{"compound": "TlMnF4·H2O", "space_group": "C2/c", "method": "DFT-HSE06", "electronic permittivity": 2.68, "refractive index": 1.64, "birefringence": 0.048, "reflectance below the gap": 0.058, "electronic polarisability [Å³ per formula unit]": 9.74}
{"compound": "Ag2CdSiTe2Se2", "space_group": "Fmm2, orthorhombic", "system": "p-type conduction", "method": "HSE06 with spin–orbit coupling", "highest power factor over relaxation time (with a coefficient of at least 100 microvolt per K, 300 K) [×10¹⁰ W/(m K² s)]": 15}